Within r2SCAN+rVV10, C20H13Br2P in #2 is found to have an energy above hull of 219 meV/atom, a cohesive energy of 5.25 eV/atom and a density of 1.79 g/cm³.